Computed values

CuTi₂Ge in P4/mmm, No. 123, ε_biax = +0.5% in the (001) plane by optPBE-vdW => softest optical mode frequency at q = 0 (negative if unstable) 110.9 cm-1